According to DFT-r2SCAN, cubic NaBaRhH6 (sodium barium rhodium hydride) (space group F-43m) (remark: without LO-TO splitting) has a highest-frequency Γ mode without LO–TO splitting of 1900 cm-1.
According to DFT-HSE06, tetragonal BaSnF4 (barium tetrafluorostannate) (space group P4/nmm) has a computed band-gap energy of 4.54 eV.
According to DFT-PBEsol, trigonal CaY5P4 (calcium yttrium phosphide) (space group P-3m1) has a frequency of the lowest Γ-point optical mode of 53 cm-1, a maximum phonon frequency ω_max at the Gamma point (no NAC) of 317 cm-1 and a Ca vibrational wavenumber (in phase with its own images) of 83 cm-1.
According to DFT-r2SCAN, hexagonal BiHg3S4Cl (space group P6_3mc) has a mass per unit volume of 6.92 g/cm^3, an energy above the convex hull of competing phases of 56 meV per atom and an atomisation energy per atom of 2.23 eV atom⁻¹.
At the DFT-r2SCAN level, hexagonal LaSi2 (lanthanum disilicide) (space group P6/mmm) shows a mass per unit volume of 4.97 g/cm^3 and a density of states at the Fermi level of 0.716 per eV per atom. Experiment gives LaSi2 (α-ThSi2 type, I41/amd) a density of 5.05 g/cm³.
At the DFT-r2SCAN level, monoclinic AlWO4 (aluminum tungsten oxide) (space group C2/m) shows a high-frequency dielectric constant ε∞ (r2SCAN) of 5.28.
At the DFT-r2SCAN level, orthorhombic NaAlF4 (sodium tetrafluoroaluminate) (space group Pnma) shows an optical dielectric constant of 1.85, a lowest optical phonon frequency of 55 cm-1, a highest zone-centre vibrational frequency including the LO shift of 782 cm-1 and a Pekar factor 1/ε∞ − 1/ε_0 of 0.397.
According to HSE06+D3, rhombohedral BiInSe3 (bismuth indium selenide) (space group R3m) has a V/N of 28.1 Å^3/atom.